Calculated properties

Ta3B2 (No. 127) | rev-vdW-DF2 | formation energy from the elements -0.68 eV/atom
Ba5Sr3Ca2Zn2 (No. 107), I4mm configuration, 47% heteroatomic pairs | rev-vdW-DF2 (remark: doubtful: it includes the strain energy of another functional's geometry) | formation energy from the elements -0.09 eV/atom
BaPtIrGe2 (I-4m2) | PBEsol | formation energy from the elements -0.64 eV/atom
Cs2TlBiCl6 (Fm-3m) | LDA | formation energy from the elements -1.58 eV/atom
Mg2Ga (No. 62) | r2SCAN | formation energy from the elements -0.14 eV/atom; vs measured: Mg2Ga (P-62c): formation enthalpy = -35.1 kJ/mol (referred to solid Mg and solid Ga)
TiTa4W5 (No. 123) | PET-OMAD-S (machine-learned potential) | formation energy from the elements -0.04 eV/atom
CsHgInF6 (No. 149) | OFR2 | formation energy from the elements -2.23 eV/atom
PbBi2HfO6 (No. 146) | MACE-MPA-0 (machine-learned potential) | formation energy from the elements -1.98 eV/atom
Pb2Cd2SSe3 (No. 160) | PBEsol | formation energy from the elements -0.42 eV/atom
SnSi6C3Ge4 (No. 44) | r2SCAN | formation energy from the elements 0.32 eV/atom
BClBrI (No. 11) | r2SCAN (remark: doubtful: it includes the strain energy of another functional's geometry) | formation energy from the elements -0.70 eV/atom
PbP2O6F2 (No. 147) | PBEsol+D3 (remark: doubtful: it includes the strain energy of another functional's geometry) | formation energy from the elements -2.00 eV/atom